First-principles data

Q: What does DFT-PBEsol give for ordered Ga0.625Al0.375P (P3m1)?
A: The volume is 20.2 Å³ per atom.